Task: estimate the optB88-vdW result for V substituting for Ir in B2 IrAl [Pm-3m] (1 in 16) (remark: doubtful: it includes the strain energy of another functional's geometry).
Answer: substitutional energy 1.35 eV

Q: What does MACE-MPA-0 (machine-learned potential) give for Se substituting for Cl (site 1 of 2) in KNa2YCl6 [R3, #146] (site fraction 1/18)?
A: The substitutional energy is 2.37 eV.

Task: estimate the AM05 result for Bi substituting for Sn in SnGaF5 [C2/c, #15] (site fraction 1/4) (remark: doubtful: it includes the strain energy of another functional's geometry).
Answer: substitutional energy 1.53 eV

Task: estimate the GGA-PBEsol result for Ni substituting for Pd in BaPdCuGa2 [Cmme, #67] (site fraction 1/6).
Answer: substitutional energy 0.90 eV

Q: What does r2SCAN meta-GGA give for Au substituting for Ir (site 3 of 3) in Ca2Ir5B4 [Fmmm] (1 in 15)?
A: The substitutional energy is 1.74 eV.

Q: What does r2SCAN+rVV10 give for Sn substituting for In in Cu2InBi2Se2O4 [I4/mmm, #139] (site fraction 1/4) (remark: doubtful: the cell's symmetry or starting geometry may have kept it from a lower structure)?
A: The substitutional energy is 0.38 eV.

Q: What does r2SCAN meta-GGA give for Au substituting for Cu (site 2 of 2) in Cu3Sn [I4/mmm, #139] (site fraction 1/24)?
A: The substitutional energy is 0.03 eV.

Q: What does rVV10 give for V substituting for W in WMoSe2Te2 [P-3m1] (1 in 6)?
A: The substitutional energy is -0.51 eV.

Task: estimate the GGA-PBEsol result for Bi substituting for Sn in Au7Ag3Sn2 [P2/m, #10] (site fraction 1/4).
Answer: substitutional energy 0.47 eV

Q: What does r2SCAN meta-GGA give for Si substituting for Bi in Ag2SnBiTe4 [P2/m, #10] (site fraction 1/4)?
A: The substitutional energy is 1.15 eV.

Q: What does GGA-PBEsol give for In substituting for Ge (site 2 of 8) in Co3Ni5Ge8 [Pm, #6] (site fraction 1/16)?
A: The substitutional energy is 1.08 eV.

Task: estimate the r2SCAN meta-GGA result for Ga substituting for Al (3-fold site) in BaSr4InAl5 [P-6m2] (1 in 20).
Answer: substitutional energy -0.51 eV

Q: What does HSE06 hybrid DFT give for Fe substituting for Rh in V6RhGa [Pm-3, #200] (site fraction 1/4)?
A: The substitutional energy is 2.33 eV.

Task: estimate the r2SCAN+SOC result for Cd substituting for Ag in MoPd9Ag2 [P4/mmm, #123] (site fraction 1/4).
Answer: substitutional energy -1.03 eV

Q: What does r2SCAN meta-GGA give for Ge substituting for As (site 4 of 4) in Ga3Al2PAs4 [P1] (1 in 12)?
A: The substitutional energy is 1.59 eV.

Q: What does SevenNet-0 (machine-learned potential) give for Sn substituting for Pb (6-fold site) in PbS [P21/m] (1 in 16)?
A: The substitutional energy is 0.11 eV.